Calculated properties

| Compound | System | Functional | Remark | Result |
|---|---|---|---|---|
| Rh(COD)(Cp)(ads) → Rh(cyclo[CH₂CH₂CHCHCH₂CHCHCH])(Cp)(ads) + H(ads) on Rh(100) | cod: 1,5-cyclooctadiene | harmonic transition-state theory on rev-vdW-DF2 | this method missed its lab check on barriers | decadic logarithm of the forward rate coefficient in s⁻¹ at 200 °C 2.9; decadic logarithm of the forward rate coefficient in s⁻¹ at 300 °C 4.6; decadic logarithm of the forward rate coefficient in s⁻¹ at 400 °C 5.9; log10 of the reactive uptake coefficient per gas-surface collision at T = 300 °C 0.0 |
| dissociation of adsorbed Ru(acac)2(CO)₂ into Ru(acac)(CO)₂* and acac* on ruthenium(101̄5) bearing an O precoverage of 5.9 nm⁻² | 1.69 nm² cell, acac: acetylacetonate | harmonic transition-state theory on rev-vdW-DF2 | this method missed its lab check on clean surfaces' barriers; the layer rearranges into a higher form than its reference, and a lower one may exist; the search may have missed a lower arrangement of the layer; DFT didn't follow the whole path; may be too fast, as any rise to the separated fragments isn't counted | decadic logarithm of the forward rate coefficient in s⁻¹ at 200 °C 1.7; decadic logarithm of the forward rate coefficient in s⁻¹ at 300 °C 3.8; decadic logarithm of the forward rate coefficient in s⁻¹ at 400 °C 5.3; log10(s_r) at 300 °C, with s_r the reactive sticking coefficient without blocking by the layer -0.9 |